| compound | space group | system | functional | remark | electron affinity χ from a semilocal functional [eV] | IE (semilocal DFT) [eV] |
|---|---|---|---|---|---|---|
| ZnGaPS | #160 | (11-20) facet | r2SCAN+rVV10 | - | 3.50 | 5.75 |
| orthorhombic SrPbO3 | - | (100) facet | r2SCAN+rVV10 | about 1.3 eV less on a face of like energy | 5.70 | 6.73 |
| calcite-type InBO3 | R-3c | (10-14) surface | r²SCAN | - | 4.06 | 7.65 |
| BaV2O6 | #21 | (010) facet | r²SCAN | a learned potential puts a cut that couldn't be used 0.23 J/m² lower | 5.20 | 8.50 |
| Na4WO5 | #2 | (1-11) facet | r2SCAN+rVV10 | about 1.0 eV less on a face of like energy | 1.11 | 5.04 |
| Cs2LiVO4 | Cmc21 | (010) surface | r2SCAN+rVV10 | - | -0.12 | 4.30 |
| CaAl2O4 | #11 | (010) facet | r2SCAN+rVV10 | about 0.4 eV more on a face of like energy | -0.02 | 5.64 |
| GdV3O9 | #11 | (021) facet | r2SCAN+rVV10 | the crystal distorts in a learned potential | 6.48 | 7.68 |